Computed values

Compound & System & Method & Remark & ¹⁷O QCC (C_Q) [MHz] & EFG tensor asymmetry \\
\hline
amorphous InGaZnO4 of low density (4.75 g/cm³) & O atom (bonded to 2 Ga and 1 Zn; 2.56 Å from the defect) at an O vacancy (charge +2; the missing O was bonded to 1 In, 1 Ga and 1 Zn; nearest metals In at 2.3 Å, Zn at 2.4 Å, Ga at 2.7 Å, Zn at 2.9 Å and Zn at 3.5 Å) & DFT (r2SCAN) & such values missed their lab check; a learned potential made the glass; includes a lasting rearrangement of the glass & 5.86 & 0.60 \\